First-principles data

Within HSE06, N on O's site in Ga4TiO8 [C2/m] (site 4i at 0.35 0 0.54) is found to have a transition level above valence band (+1/0) of 1.17 eV, a transition level below conduction band (+1/0) of 3.10 eV, a transition level above valence band (0/-1) of 1.50 eV and a transition level below conduction band (0/-1) of 2.76 eV.
Within r2SCAN+rVV10, Fe2Te [P-3m1] is found to have a net moment of 1.92 μB per atom.